First-principles data

At the r2SCAN level, TiThO4 in I41/a (remark: without LO-TO splitting) shows a maximum zone-center phonon frequency (no LO-TO splitting) of 754 cm-1.